borophosphosilicate glass (BPSG) with 3 B and 2 P atoms per 14 Si atoms (Si28B6P4O75 cell), reaction Si-O + H2O → Si-OH + H-O of one molecule with one Si-O bond, a single typical 1.62 Å bond between the attacked Si (bound to 4 O) and the leaving O (bound to 2 Si, bond angle 143°) | rev-vdW-DF2 on r²SCAN+rVV10 geometries (remark: not checked against measurements; the glass is a bond-switching model) | energy of the molecule beside the bond before it reacts (relative to the free gas and the empty glass) -0.19 eV
gaseous MgI(NH2), name: amidoiodomagnesium | binary-encounter-Bethe (BEB) theory on Hartree-Fock orbitals with an ωB97M-V threshold (remark: not checked against measurements) | total electron-impact ionization cross section at 10 eV 0.171 Å² | total electron-impact ionization cross section at 12 eV 1.41 Å² | total electron-impact ionization cross section at 15 eV 3.42 Å² | total electron-impact ionization cross section at 20 eV 6.12 Å² | total electron-impact ionization cross section at 30 eV 9.09 Å² | total electron-impact ionization cross section at 50 eV 10.8 Å²
surface decomposition of MoO2* to MoO* + O* on the Si termination of Mo3Si(110) | r²SCAN+rVV10//rev-vdW-DF2 (remark: this method puts whole depositions too far uphill) | reaction energy (each species adsorbed separately) 0.90 eV
aqueous SiF3-CH2SiH3 + H2O reaction (Si–C cleavage, cluster model of SiC or SiCO), microsolvated by 3 additional waters, in pure water, associative channel | PBE0-D3(BJ)/SMD//B3LYP-D4 (remark: this method missed its lab check) | Gibbs energy barrier at 25 °C (largest rise from the reactants or any minimum reached first) 146.0 kJ/mol | log10 of the Eyring rate per bond in s⁻¹ (25 °C, in pure water) -12.8
amorphous 2:1:1 indium-gallium-zinc oxide, O atom (of a hydroxyl; neighbours In at 2.24 Å (which has 5 O), In at 2.29 Å (6 O), In at 2.31 Å (5 O); H at 0.986 Å; 0.99 Å from the defect) at an O vacancy holding two H (charge +2; as one H on metal and a hydroxyl; the missing O was bonded to 1 In, 1 Ga and 1 Zn; nearest metals Ga at 1.8 Å, Zn at 2.1 Å, In at 2.1 Å, Ga at 3.0 Å and Zn at 3.6 Å) | HSE06 ΔSCF on r²SCAN geometries (remark: a learned potential made the glass; includes a lasting rearrangement of the glass; without the cell's charged background, about 0.2 eV higher per unit of positive charge) | core-level O 1s binding-energy shift (relative to its element's mean in the defect-free film) 1.20 eV
the coincidence interface of Cu(111) with bcc Ta(110), matched at 14:10 surface cells, rotated by 10.2°, Ta strained by 3.1% and -2.7% | DFT-r2SCAN (remark: an idealized interface) | shortest Cu-Ta distance across the interface 2.53 Å
amorphous InGaZnO4 of low density (5.53 g/cm³), Ga atom (neighbours O at 1.81, 1.82 and 1.85 Å; nearest metal Zn at 3.15 Å; 1.86 Å from the defect) with the most spin in its sphere at an O vacancy (charge +1; the missing O was bonded to 1 In, 1 Ga and 1 Zn; nearest metals Ga at 1.9 Å, In at 2.1 Å, Zn at 2.7 Å, Zn at 2.8 Å and Zn at 3.4 Å) | HSE06 on r²SCAN geometries (remark: not checked against measurements; a learned potential made the glass; it may ionize in a larger cell; this method's Ga and In couplings were 30 to 70% too small in two measured radicals; the isotropic part lacks core polarization; this form is never the stable one in HSE06) | isotropic ⁶⁹Ga hyperfine coupling 1022 MHz | principal ⁶⁹Ga hyperfine value (smallest in size) 974 MHz | principal ⁶⁹Ga hyperfine value (middle in size) 977 MHz | principal ⁶⁹Ga hyperfine value (largest in size) 1116 MHz
HfOs (Pm-3m), r2SCAN structure | LAK + Boltzmann transport with a constant mean free path (remark: the same calculation in r2SCAN missed its lab check) | ordinary weak-field Hall coefficient at 295 K (negative if electron-like) 8.18 ×10⁻¹⁰ m³/C
SiBr2Cl adsorbed on the ScSi (010) face terminated by scandium and silicon (c axis shortest, b axis longest) | r²SCAN+rVV10//rev-vdW-DF2 (remark: the same calculation in rev-vdW-DF2 missed its lab check; the program warned about an electronic state; some starts fell apart, so it may be short-lived) | formation energy (against HCl(g), SiH4(g), HBr(g) and H2(g)) -4.96 eV
GaN (gallium mononitride), oxygen in an interstitial position (O_i), total magnetic moment 1 μB for q = -1 and 0 μB for q = -2, metastable configuration at q = -2 | DFT-r2SCAN (remark: one charge is never the lowest (negative U)) | mass-weighted displacement ΔQ between the charge states (-1/-2) 2.84 amu^½ Å | largest displacement of an atom between the charge states (-1/-2) 0.42 Å
rutile TiO2 with 2 Ti replaced by In and 2 by Ta in a supercell of 8 formula units, lowest arrangement found, stress-free, space group Ima2, the ideal rutile cell's axes a ≤ b, single domain at 0 K and fixed strain | DFT-PBEsol (remark: the same calculation in r2SCAN+rVV10 missed its lab check; undoped rutile TiO2 comes out much too soft) | permittivity between fields of ±1 MV/cm (along b) 89.3 | polarization induced by 1 MV/cm (along b) 7.82 μC/cm² | energy density stored at 1 MV/cm (along b) 3.69 J/cm³
clean W(110), reaction MoCl5 → MoCl4* + Cl* at a full inhibitor layer of aniline (bound by aniline → C6H6N* + ½ H2; 2.0 per nm²), slab cell with a surface area of 1.48 nm² | optB88-vdW//r²SCAN+rVV10 (remark: not checked against measurements; an unconfirmed saddle; its electronic state is in doubt; other bonds change too) | transition-state energy (relative to the separated reactants) -4.51 eV | shift of the transition-state energy by the inhibitor (inhibited less uninhibited surface, each at its best site) 1.48 eV
clean m-HfO2(001), etch step *HfBr2 + HBr(g) → *HfBr2-Br + H (on 1 O) (HBr splitting its H-Br bond; once the site has reacted with 2 HBr), A = 1.06 nm² per surface cell | HSE06-D3(BJ)//r²SCAN+rVV10 (remark: not checked against measurements; the surface is metastable, as it has a lower form) | adsorption energy before reaction (negative if bound) -0.39 eV
bare Pt(111), ordered monolayer of the thiol C6H6S (R-SH → RS* + ½ H2, R = phenyl), 5 molecules per nm², 2 per cell | r²SCAN+rVV10 on rev-vdW-DF2 geometries (remark: not checked against measurements) | reaction energy per molecule (from the uncoated surface and the gas, negative if favourable) -1.68 eV | work function of the uncoated surface 5.83 eV
gaseous TaF2(OH)⁻, doublet, anion of: difluoro(hydroxo)tantalum | ωB97X-D3(BJ) | Hirshfeld charge on the Ta atom -0.05 e | Hirshfeld charge on each F atom -0.32 e | Hirshfeld charge on the hydroxo ligand -0.32 e | Hirshfeld spin population on the Ta atom 0.92 | Hirshfeld spin population on each F atom 0.01 | Hirshfeld spin population on the hydroxo ligand 0.05
β-phase Si3N4(0001) with surface group densities of 6.0 nm⁻² (NH2) and 6.0 nm⁻² (NH), reaction N-Si(SiCl3)Cl2* + NH3 → N-Si(SiCl3)Cl(NH2)* + HCl (co-reactant's ligand exchange; following N-H* + Si2Cl6 → N-Si(SiCl3)Cl2* + HCl; the grafted Si is bonded to one NH of the surface; SiCl3 = trichlorosilyl), lateral cell area of 1.50 nm² | ωB97M-V//r²SCAN+rVV10 with a CCSD(T) cluster correction (remark: not checked against measurements) | adsorption energy before reaction (negative if bound) -0.47 eV | reaction energy (from the separated reactants to the separated products) 0.34 eV | reaction energy (from the separated reactants to the adsorbed products, before desorption) 0.09 eV | desorption energy of the gaseous product 0.25 eV
an isolated pair of neutral Se and Nb atoms, lowest electronic state found, relative to the separate atoms | scalar-relativistic PBE0 (remark: not checked against measurements) | interaction energy (1.3 Å apart) 46.38 eV | interaction energy (1.4 Å apart) 28.76 eV | interaction energy (1.5 Å apart) 16.89 eV | interaction energy (1.6 Å apart) 8.924 eV | interaction energy (1.8 Å apart) 0.078 eV | interaction energy (2 Å apart) -3.516 eV
the Al adatom on Lu-terminated C15 Al2Lu(100), ideal cut, lowest-energy termination | r²SCAN + transition-state theory with r²SCAN vibrations (remark: this method missed its lab check on pure metals' adatoms; uses lower magnetic states in which it wasn't relaxed; this ideal face wouldn't be stable in equilibrium) | log10 of the defect's own diffusion coefficient in cm²/s at 300 °C (along the faster of two perpendicular surface axes) -9.4
4H-carborundum, germanium substitutional on silicon (Ge_Si), 4H host, defect of charge 0 at the Si site having 4 C atoms between 1.89 and 1.90 Å away | DFT-r2SCAN (remark: such values missed their lab check) | initial-state C 1s binding-energy shift from the perfect crystal (mean over 4 atoms 2.0 Å from the defect's centre) 0.13 eV
Li–Nb pair (neutral atoms, isolated), zero of energy at infinitely separated atoms, lowest electronic state obtained | scalar-relativistic MP2 (remark: not checked against measurements) | interaction energy (0.35 Å apart) 780.6 eV | interaction energy (0.4 Å apart) 559.4 eV | interaction energy (0.45 Å apart) 406.5 eV | interaction energy (0.5 Å apart) 300.3 eV | interaction energy (0.6 Å apart) 172.9 eV | interaction energy (0.7 Å apart) 105.8 eV
Si (elemental silicon), nitrogen-gallium pair (N_Si–Ga_Si), charge 0, atom: Ga with 3 Si at 2.37 to 2.38 Å and 1 N at 2.93 Å, part of the defect | HSE06 ΔSCF on r²SCAN geometries (remark: such values missed their lab check, which had only other elements; one k-point can split like atoms by about 0.3 eV) | core-level Ga 2p binding-energy shift (relative to Ga on Si's site at charge -1) 1.32 eV
F-covered RuAl(110) at a coverage of 16.0 F atoms/nm², starting from the clean surface, removal of one surface atom as RuF5(g), A = 1.00 nm² per surface cell | RPBE//r²SCAN+rVV10 (remark: not checked against measurements; a rebuilt layer, which a real surface needn't reach; an upper bound; r2SCAN+rVV10's magnetism here may be an artefact) | removal energy (at the easiest site found, with any ligands taken from the surface) 10.09 eV
bixbyite diindium trioxide (Ia-3, cubic), vacancy-carbon pair (V_O–C_O), energetically preferred configuration in each charge state | DFT-HSE06 (remark: not checked against measurements) | relaxation volume (charge 0) 8.9 Å³ | slope of the formation energy with tensile biaxial strain in the (001) plane (charge 0, minimum over orientations) -157 meV/% | slope of the formation energy with tensile biaxial strain in the (001) plane (charge 0, maximum over orientations) -53 meV/% | slope of the formation energy with tensile strain under uniaxial stress along [110] (charge 0, minimum over orientations) -61 meV/% | slope of the formation energy with tensile strain under uniaxial stress along [110] (charge 0, maximum over orientations) -8 meV/%
gaseous Ru(EtCp)(CO)2⁺, singlet, rearranged, cation of: dicarbonyl(ethylcyclopentadienyl)ruthenium | ωB97X-D3(BJ) | Hirshfeld charge on the Ru atom 0.39 e